First-principles data

We ran RPBE//rev-vdW-DF2 on the reaction MoCl4* + SiCl3* → MoCl3* + SiCl4* on Si-terminated hexagonal MoSi2(10-11) (remark: the surface itself rearranges; only an estimate, as no saddle converged; further bonds break past the saddle) and found that its activation barrier with respect to the separately adsorbed reactants is 0.62 eV.
When the elementary step CH3NC(CH3)NC* + O* → CH2NC(CH3)NC* + OH* on Rh(111) is calculated with RPBE//rev-vdW-DF2, the activation barrier with respect to the separately adsorbed reactants is 1.47 eV.
When the reaction Ti(N(CH3)2)2Cl2* + H* → Ti(N(CH3)2)2Cl* + HCl* on Si-terminated C54-TiSi2(111) is calculated with rev-vdW-DF2 (remark: this method missed its lab check), the activation barrier with respect to the separately adsorbed reactants is 1.86 eV.
We ran RPBE//rev-vdW-DF2 on the reaction RuCp2* + H* → Ru(Cp)* + CpH* on Al-terminated RuAl(100) (remark: the path may rise further; only an estimate, as no saddle converged) and found that its activation barrier with respect to the separately adsorbed reactants is 2.20 eV.
We ran rev-vdW-DF2 on the elementary step WO2Cl2* + B* → WO2Cl* + BCl* on W(110) (remark: this method missed its lab check; a pose with a barely broken bond is lower) and found that its activation barrier with respect to the separately adsorbed reactants is 0.49 eV.
When the reaction IrCp(CO)2* + O* → IrCp(CO)* + CO2* on Ir(111) is calculated with rev-vdW-DF2 (remark: this method missed its lab check; only an estimate, as no saddle converged), the activation barrier with respect to the separately adsorbed reactants is 0.82 eV.
We ran rev-vdW-DF2 on hydrogen abstraction from N2H4* by iPr-amd* yielding NH2NH* and HiPr-amd* on the (111) surface of copper (HiPr-amd: N,N'-diisopropylacetamidine, iPr-amd: N,N'-diisopropylacetamidinate) (remark: this method missed its lab check) and found that its activation barrier with respect to the separately adsorbed reactants is 0.56 eV.
We ran rev-vdW-DF2 on the reaction Mo(PhEt)2* + O* → Mo(PhEt)* + cyclo[C(CH2CH3)(O)CHCHCHCHCH]* on Mo(110) (PhEt: ethylbenzene) (remark: this method missed its lab check; the path may rise further; only an estimate, as no saddle converged) and found that its activation barrier with respect to the separately adsorbed reactants is 1.45 eV.
We ran r2SCAN+rVV10//rev-vdW-DF2 on the elementary step CH2CNC* + O* → CHCNC* + OH* on Ru(10-15) (remark: the same calculation in rev-vdW-DF2 missed its lab check) and found that its activation barrier with respect to the separately adsorbed reactants is 2.15 eV.
We ran RPBE//rev-vdW-DF2 on the MoBr4* + H* -> MoBr3* + HBr* step on the Si-terminated Mo3Si(110) slab (remark: probably too high; only an estimate, as no saddle converged) and found that its activation barrier with respect to the separately adsorbed reactants is 0.93 eV.
When the reaction NH3* + F* → NH2* + HF* on the Al/Rh-terminated RhAl(110) surface is calculated with RPBE//rev-vdW-DF2 (remark: a lower minimum lies just before the saddle), the activation barrier with respect to the separately adsorbed reactants is 1.18 eV.
When the surface reaction N(CH3)2(ads) + NH3(ads) → HN(CH3)2(ads) + NH2(ads) on N/Ti-terminated TiN(100) is calculated with optB88-vdW//rev-vdW-DF2 (remark: the same calculation in rev-vdW-DF2 missed its lab check; a lower minimum lies just before the saddle; the top lies below the separated reactants or products), the activation barrier with respect to the separately adsorbed reactants is -0.10 eV.
When CoCl2(a) + BH2(a) → CoCl(a) + BH2Cl(a) on a Co(0001) surface is calculated with RPBE//rev-vdW-DF2 (remark: the saddle is only one stage's, and another may be higher; DFT didn't follow the whole path), the activation barrier with respect to the separately adsorbed reactants is 0.51 eV.
When the step in which adsorbed TaCl5 and adsorbed AlCl2 react to give adsorbed TaCl4 and adsorbed AlCl3 on Al-terminated Al3Ta(110) is calculated with RPBE//rev-vdW-DF2, the activation barrier with respect to the separately adsorbed reactants is 0.20 eV.
When adsorbed WCl2 + adsorbed H → adsorbed WCl + adsorbed HCl on Si-terminated tetragonal WSi2(112) is calculated with RPBE//rev-vdW-DF2, the activation barrier with respect to the separately adsorbed reactants is 1.59 eV.
When the reaction Al(C2H5)3* + ScCp2Cl* → Al(C2H5)3Cl* + ScCp2* on Al/Sc-terminated Al3Sc(111) is calculated with optB88-vdW//rev-vdW-DF2 (remark: the same calculation in rev-vdW-DF2 missed its lab check), the activation barrier with respect to the separately adsorbed reactants is 0.73 eV.